DFT results

Calculations on a neutral vacancy on the oxygen sublattice in distrontium iridium tetroxide (Pbam, No. 55) with r2SCAN yield a vacancy-induced change in total magnetic moment of 0.01 Bohr magnetons.
Calculations on a neutral vacancy on the carbon sublattice in NbZrC2 (R-3m, No. 166) with r2SCAN yield a vacancy-induced change in total magnetic moment of 0.00 Bohr magnetons.
With r2SCAN+rVV10, we obtain for a neutral vacancy on the antimony sublattice in Bi2SbTe3 (P-3m1, No. 164) a vacancy-induced change in total magnetic moment of 1.7 Bohr magnetons.
With r2SCAN, we obtain for a neutral vacancy on the nitrogen sublattice in rock-salt hafnium nitride (Fm-3m, No. 225) a vacancy-induced change in total magnetic moment of 0.00 Bohr magnetons.
Calculations on a neutral vacancy on the sulfur sublattice in potassium thioarsenite (P213, No. 198) with r2SCAN yield a vacancy-induced change in total magnetic moment of 0.00 Bohr magnetons.
With r2SCAN, we obtain for a neutral vacancy on the nickel sublattice in PdNiTe (Pnma, No. 62) a vacancy-induced change in total magnetic moment of 0.00 Bohr magnetons.
With r2SCAN, we obtain for a neutral Se vacancy in Al5As3Se3 (Pmm2) a vacancy-induced change in total magnetic moment of 0.00 Bohr magnetons.
With r2SCAN+rVV10, we obtain for a neutral Ag vacancy in Ag2CuSbSe4 (I-42m) a vacancy-induced change in total magnetic moment of 0.00 Bohr magnetons.
Calculations on a neutral vacancy on the nitrogen sublattice in GaAcN (R-3m, No. 166) with r2SCAN yield a vacancy-induced change in total magnetic moment of 0.00 Bohr magnetons.
With r2SCAN, we obtain for a neutral Si vacancy in Ho2GeSi (Amm2) (remark: 4f moments left out) a vacancy-induced change in total magnetic moment of 0.00 Bohr magnetons.
Calculations on a neutral vacancy on the oxygen sublattice in Zr3Ba4O10 (I4/mmm, No. 139) with r2SCAN yield a vacancy-induced change in total magnetic moment of 0.00 Bohr magnetons.
Calculations on a neutral O vacancy in Zr3SnO8 (P1) with r2SCAN yield a vacancy-induced change in total magnetic moment of 0.00 Bohr magnetons.
With r2SCAN, we obtain for a neutral vacancy on the zinc sublattice in ZnPd7Ca2P3 (I-4m2, No. 119) a vacancy-induced change in total magnetic moment of 0.00 Bohr magnetons.
With r2SCAN, we obtain for a neutral Ni vacancy in CaNi2Ge (P63/mmc) a vacancy-induced change in total magnetic moment of 0.00 Bohr magnetons.
With r2SCAN, we obtain for a neutral vacancy on the nitrogen sublattice in GaBa2N (Pnma, No. 62) a vacancy-induced change in total magnetic moment of 0.00 Bohr magnetons.
With r2SCAN, we obtain for a neutral vacancy on the oxygen sublattice in ScNiBa2PO3 (P4/nmm, No. 129) a vacancy-induced change in total magnetic moment of 0.93 Bohr magnetons.